Within PET-MAD-S 1.6 (machine-learned potential), AlInGa6As2Sb6 (#8) is found to have a ΔH_f of -0.24 eV per atom.
Ag3CuIn (#62) was studied in PET-OMAD-S (machine-learned potential), where its ΔH_f equals 0.01 eV per atom.
Ni4Au2Cu3 (#12) was studied in r²SCAN, where its ΔH_f equals 0.08 eV per atom.
FeNi5 (#65) was studied in r²SCAN (remark: doubtful: it includes the strain energy of another functional's geometry), where its ΔH_f equals -0.08 eV per atom.
IrRuRh3Pt2 (#8) was studied in PBEsol, where its ΔH_f equals -0.01 eV per atom.
Within r2SCAN+D3(BJ), Ca3Sn (#176) is found to have a ΔH_f of -0.56 eV per atom.
Mg5Se2S2Te (#8) was studied in HSE06, where its ΔH_f equals -1.33 eV per atom.
Y2CoGa2 (#12) was studied in PBEsol, where its ΔH_f equals -0.58 eV per atom.
Ti4CrN4 (#87) was studied in r²SCAN, where its ΔH_f equals -1.62 eV per atom.
Within optB88-vdW, Ir2AuSi2 (I4/mmm) (remark: doubtful: it includes the strain energy of another functional's geometry) is found to have a ΔH_f of -0.38 eV per atom.
Y2CBrCl (#1) was studied in LDA (remark: doubtful: it includes the strain energy of another functional's geometry), where its ΔH_f equals -1.73 eV per atom.
Within r²SCAN, Nb8Ni3Pt (#12) is found to have a ΔH_f of -0.19 eV per atom.
NaICl2 (#194) was studied in HSE06, where its ΔH_f equals -1.07 eV per atom.
Within HSE06, Zr6MnPb2 (#189) is found to have a ΔH_f of -0.06 eV per atom.
LaIrGe2 (Cmcm) was studied in HSE06 (remark: doubtful: it includes the strain energy of another functional's geometry), where its ΔH_f equals -0.94 eV per atom.
Ni2HfGe2 (#139) was studied in WC (remark: doubtful: it includes the strain energy of another functional's geometry), where its ΔH_f equals -0.53 eV per atom.